DFT results

Q: What does MACE-MPA-0 (machine-learned potential) give for Y2ZnIn [No. 123]?
A: The volume is 24.9 Å³/atom.